Simulation summary

With r2SCAN meta-GGA, we obtain for MgYB₈ (No. 65) a formation energy of -0.35 eV atom⁻¹.
Calculations on CrMnRbS₂ (No. 119) with r2SCAN meta-GGA yield a mean atomic volume of 24.5 Å³/atom.
With r2SCAN+rVV10, we obtain for TiICl₂ (No. 12) a maximum atomic magnetic moment μ_max of 0.82 Bohr magnetons, a volume magnetization μ0M of 0.10 T and an energy gain of the FM state over the most stable alternative spin configuration of 4 meV per magnetic atom.
With HSE06 hybrid DFT, we obtain for Hf₄Y₂O₅N₄ (No. 12) a theoretical Eg (direct) of 4.24 eV.
Calculations on CsLiCd3Te4 (C222) with r2SCAN+rVV10 yield a crystal density of 5.34 g/cm3 and a cohesive energy Ec of 2.60 eV atom⁻¹.
With r2SCAN+U, we obtain for Fe₅Pb₂O₉ (No. 12) a maximum atomic magnetic moment μ_max of 3.93 Bohr magnetons, a volume magnetization μ0M of 0.00 T and an energy gain of the FM state over the most stable alternative spin configuration of -157.4 meV per magnetic atom.
Calculations on Pa₂RaO₆ (No. 123) with HSE06 hybrid DFT yield a theoretical bandgap of 4.89 eV.
With r2SCAN meta-GGA, we obtain for KRh3Bi2 (P6/mmm) a magnetic moment of 0.00 μ_B/atom.
With r2SCAN meta-GGA, we obtain for Yb₂TmNaO₄ (No. 65) (remark: 4f levels left out) a theoretical bandgap of 0.00 eV.
Calculations on beta-SnSe (Cmcm) with r2SCAN+rVV10 yield a crystal density of 6.21 g/cm3, an energy above the convex hull of competing phases of 20 meV per atom and a cohesive energy Ec of 3.54 eV atom⁻¹. In the lab, SnSe (Pnma) shows a density of 6.179 g/cm³ (273 K) and a cohesive energy of 619 kJ/mol (heats of formation).
Calculations on layered double perovskite Co₂NdBaO₆ with DFT (PBE) (remark: 4f moments left out) yield a magnetic moment of 0.40 μ_B/atom.
With r2SCAN+rVV10, we obtain for GdTe₃ (No. 63) a maximum atomic magnetic moment μ_max of 7.07 Bohr magnetons, a volume magnetization μ0M of 0.00 T, a magnitude of the spin polarisation of the Fermi-level density of states of 0.0 % and an energy gain of the FM state over the most stable alternative spin configuration of -4 meV per magnetic atom.
Calculations on ScAg4 (I4/m) with DFT (PBE) yield a formation energy of -0.21 eV atom⁻¹.
With DFT (PBE), we obtain for K2YIO6 (Fm-3m) a formation energy of -1.67 eV atom⁻¹.
Calculations on Fe₂SrOSe₂ (No. 59) with r2SCAN meta-GGA yield a magnetic moment of 0.00 μ_B/atom.
Calculations on ReGdO₄Br₂ (No. 119) (transition: Néel) with the spins' linear response (PBE+U, then linear spin waves) yield a width of the magnon spectrum calculated by linear response of 0.000 meV and a spin-wave velocity (linear response) of 0.1 km s⁻¹.